Calculations on the reaction H* + H* → H2(g) (recombinative desorption) at the two atoms of one dimer (Ge-H and Ge-H) on otherwise clean Ge(001)-2×1, strained by −3.0% in its plane (2.41 nm² cell) with r2SCAN+rVV10 (remark: other bonds change too; the surface rearranged as it relaxed) yield a ZPE contribution to the activation energy of -0.11 eV and a change in zero-point energy on reaction to the separated products of -0.13 eV.